HSE06 on r²SCAN geometries gives an In atom (bonded to 5 O; 2.81 Å from the defect) at interstitial H (charge +1; as a hydroxyl; nearest metals In at 2.6 Å, In at 2.8 Å, In at 2.9 Å, In at 3.0 Å and Ga at 3.1 Å) in amorphous oxide with a metal composition of In:Ga:Zn = 2:2:1 (remark: such values missed their lab check, which had only other elements; a learned potential made the glass) a ¹¹⁵In NQCC (C_Q) of 169 MHz. r²SCAN predicts that an In atom (bonded to 5 O at 2.05 to 2.19 Å) in amorphous In-Ga-Zn oxide (In:Ga:Zn = 4:2:3) (defect-free, quenched sample 5) (remark: such values missed their lab check, which had only other elements; a learned potential made the glass) has a ¹¹⁵In NQCC (C_Q) of 186 MHz and an asymmetry parameter η of the electric field gradient tensor of 0.81. LAK on r²SCAN geometries predicts that an In atom (bonded to 5 O; 3.75 Å from the defect) at an O vacancy (charge 0; the missing O was bonded to 2 Ga and 1 Zn; nearest metals Zn at 1.4 Å, Ga at 1.7 Å, Ga at 2.8 Å, Ga at 3.6 Å and In at 3.7 Å) in reduced-density amorphous InGaZnO$_{4}$ (ρ = 5.24 g cm⁻³) (remark: such values missed their lab check, which had only other elements; a learned potential made the glass) has a ¹¹⁵In NQCC (C_Q) of 219 MHz. LAK on r²SCAN geometries predicts that an In atom (bonded to 5 O at 2.04 to 2.33 Å) in amorphous oxide with a metal composition of In:Ga:Zn = 3:1:2 (defect-free, melt-quenched sample 3) (remark: such values missed their lab check, which had only other elements; a learned potential made the glass) has a ¹¹⁵In NQCC (C_Q) of -293 MHz. r²SCAN with semicore states gives an In atom (bonded to 5 O at 2.13 to 2.22 Å) in amorphous InZnO_x (In/Zn = 1/3) (defect-free, melt-quenched sample 1) (remark: such values missed their lab check, which had only other elements; a learned potential made the glass) a ¹¹⁵In NQCC (C_Q) of 244 MHz. LAK on r²SCAN geometries predicts that an In atom (bonded to 6 O; 2.87 Å from the defect) at interstitial H (charge +1; as a hydroxyl; nearest metals In at 2.6 Å, Ga at 2.6 Å, In at 2.7 Å, Ga at 2.8 Å and In at 2.8 Å) in amorphous oxide with a metal composition of In:Ga:Zn = 2:1:1 (remark: such values missed their lab check, which had only other elements; a learned potential made the glass) has a ¹¹⁵In NQCC (C_Q) of -363 MHz. LAK on r²SCAN geometries predicts that an In atom (bonded to 5 O at 2.12 to 2.19 Å) in amorphous oxide with a metal composition of In:Ga:Zn = 5:1:3 (defect-free, melt-quenched sample 1) (remark: such values missed their lab check, which had only other elements; a learned potential made the glass) has a ¹¹⁵In NQCC (C_Q) of -184 MHz. r²SCAN predicts that an In atom (with a share of the trapped electrons; neighbours O at 2.08, 2.26, 2.30 and 2.30 Å; nearest metal Zn at 2.89 Å; 1.92 Å from the defect) at an O vacancy (charge 0; the missing O was bonded to 2 In and 1 Zn; nearest metals In at 1.7 Å, Zn at 1.8 Å, In at 1.9 Å, In at 3.3 Å and Zn at 3.3 Å) in amorphous oxide with a metal composition of In:Ga:Zn = 3:1:1 (remark: such values missed their lab check, which had only other elements; a learned potential made the glass; it may ionize in a larger cell; includes a lasting rearrangement of the glass) has a ¹¹⁵In NQCC (C_Q) of -354 MHz and an asymmetry parameter η of the electric field gradient tensor of 0.53. LAK on r²SCAN geometries predicts that an In atom (bonded to 5 O; 3.38 Å from the defect) at interstitial H (charge +1; as a hydroxyl; nearest metals In at 2.6 Å, In at 2.7 Å, In at 2.8 Å, In at 2.9 Å and In at 3.1 Å) in In$_{2}$O$_{3}$ (amorphous) (remark: such values missed their lab check, which had only other elements; a learned potential made the glass) has a ¹¹⁵In NQCC (C_Q) of 129 MHz. LAK on r²SCAN geometries gives an In atom (bonded to 6 O; 3.76 Å from the defect) at an O vacancy (charge 0; the missing O was bonded to 3 In; nearest metals In at 1.7 Å, In at 2.0 Å, In at 2.1 Å, In at 3.7 Å and In at 3.7 Å) in amorphous InGaO_x (In/Ga = 3/1) (remark: such values missed their lab check, which had only other elements; a learned potential made the glass; the structure isn't a minimum in HSE06; it may ionize in a larger cell) a ¹¹⁵In NQCC (C_Q) of 174 MHz. HSE06 on r²SCAN geometries gives an In atom (bonded to 6 O; 2.63 Å from the defect) at interstitial H (charge +1; as a hydroxyl; nearest metals Zn at 2.5 Å, Zn at 2.5 Å, Zn at 2.5 Å, In at 2.6 Å and Zn at 3.1 Å) in amorphous oxide with a metal composition of In:Ga:Zn = 1:3:6 (remark: such values missed their lab check, which had only other elements; a learned potential made the glass) a ¹¹⁵In NQCC (C_Q) of -195 MHz. HSE06 on r²SCAN geometries gives an In atom (with a share of the trapped electrons; neighbours O at 2.10, 2.17, 2.40 and 2.64 Å; nearest metal In at 3.02 Å; 4.35 Å from the defect) at interstitial H (charge -1; as a hydroxyl; nearest metals Ga at 2.4 Å, Ga at 2.4 Å, Ga at 2.6 Å, In at 2.9 Å and In at 3.1 Å) in amorphous In-Ga oxide (In:Ga = 1:1) (remark: such values missed their lab check, which had only other elements; a learned potential made the glass; it may ionize in a larger cell; metals trap two of the electrons, and in HSE06 such forms are almost never as stable as charge +1; includes a lasting rearrangement of the glass) a ¹¹⁵In NQCC (C_Q) of 297 MHz and an asymmetry parameter η of the electric field gradient tensor of 0.48. LAK on r²SCAN geometries predicts that an In atom (with a share of the trapped electrons; neighbours O at 2.14, 2.16, 2.20 and 2.42 Å; nearest metal In at 2.80 Å; 2.84 Å from the defect) at interstitial H (charge -1; as a hydroxyl; nearest metals In at 2.5 Å, In at 2.8 Å, In at 2.8 Å, In at 3.1 Å and In at 3.4 Å) in amorphous InZnO_x (In/Zn = 2/1) (remark: such values missed their lab check, which had only other elements; a learned potential made the glass; metals trap two of the electrons, and in HSE06 such forms are almost never as stable as charge +1; includes a lasting rearrangement of the glass) has a ¹¹⁵In NQCC (C_Q) of -332 MHz and an asymmetry parameter η of the electric field gradient tensor of 0.08. r²SCAN predicts that an In atom (bonded to 5 O and 1 H; to 5 O without the defect; 1.99 Å from the defect) at an O vacancy holding one H (charge -1; as H on metal; the missing O was bonded to 4 In; nearest metals In at 2.2 Å, In at 2.4 Å, In at 2.5 Å, In at 2.6 Å and In at 2.6 Å) in amorphous In-Ga-Zn oxide (In:Ga:Zn = 10:1:1) (remark: such values missed their lab check, which had only other elements; a learned potential made the glass; it may ionize in a larger cell; metals trap two of the electrons, and in HSE06 such forms are almost never as stable as charge +1; the sign means little, as η is near 1) has a ¹¹⁵In NQCC (C_Q) of -153 MHz and an asymmetry parameter η of the electric field gradient tensor of 0.90. HSE06 on r²SCAN geometries gives an In atom (bonded to 5 O; to 6 O without the defect; 3.30 Å from the defect) at an O vacancy (charge 0; the missing O was bonded to 2 In and 1 Ga; nearest metals Ga at 1.5 Å, In at 1.8 Å, Zn at 3.2 Å, In at 3.3 Å and Zn at 3.4 Å) in amorphous oxide with a metal composition of In:Ga:Zn = 5:1:6 (remark: such values missed their lab check, which had only other elements; a learned potential made the glass; includes a lasting rearrangement of the glass) a ¹¹⁵In NQCC (C_Q) of -309 MHz. LAK on r²SCAN geometries gives an In atom (bonded to 5 O; 3.99 Å from the defect) at an O vacancy (charge +2; the missing O was bonded to 3 In; nearest metals In at 2.2 Å, In at 2.9 Å, In at 3.0 Å, Zn at 3.1 Å and Ga at 3.6 Å) in amorphous oxide with a metal composition of In:Ga:Zn = 2:1:2 (remark: such values missed their lab check, which had only other elements; a learned potential made the glass) a ¹¹⁵In NQCC (C_Q) of -329 MHz.